Compound	Symmetry	Case	Theory	Remark	Isotropic hyperfine coupling constant of ¹⁷⁷Hf [MHz]	Axial hyperfine constant b of hafnium-177 with A∥ = a + 2b [MHz]
monoclinic HfO2	P21/c	Au on Hf's site, charge -2, spin 1/2, about C1 symmetry, nucleus: Hf with 7 O at 1.99 to 2.27 Å, 3.66 Å from the atom with the most spin	r2SCAN on HSE06 geometries	hardly checked against measurements for such a metal; the isotropic part lacks core polarization	8.78	0.76
HfZrO4	Pc	C on O's site next to a vacancy of O, polar orthorhombic phase, Hf and Zr in alternate (001) planes, charge +1, spin 1/2, on the O site with 2 Hf and 2 Zr at a mean 2.19 Å and the O site with 2 Hf and 2 Zr at a mean 2.19 Å, about C1 symmetry, nucleus: Hf with 5 O at 2.04 to 2.20 Å and 1 C at 2.19 Å, 2.19 Å from the atom with the most spin	DD-PBE0 on HSE06 geometries	this charge is never the stable one; the isotropic part lacks core polarization	-21.3	0.94
zircon-type hafnium orthosilicate	-	Hf vacancy, charge +2, spin 1, about C2 symmetry, nucleus: Hf with 8 O at 2.11 to 2.29 Å, 4.23 Å from the atom with the most spin, mean of 2 alike	PBEsol on HSE06 geometries	the state is in doubt; the isotropic part lacks core polarization	-0.79	0.09